Computed values

Calculations on Zr in the Σ5 (001) twist grain boundary of BCC Mo (A = 0.99 nm² per solute) with r2SCAN (remark: only its sign was checked against measurements) yield a Rice-Wang change in the work of separation per solute atom (negative if embrittling) (solute left where the cleavage finds it) of -0.53 eV and a change in the work of separation per area (solute left where the cleavage finds it) of -0.09 J/m².